Computed values

## Sc2RuGa3 (space group R-3m)
DFT-r2SCAN results
mean atoms-in-molecules (AIM) basin volume for Sc: 11.8 Å^3
mean atoms-in-molecules (AIM) basin volume for Ru: 22.1 Å^3
mean atoms-in-molecules (AIM) basin volume for Ga: 18.0 Å^3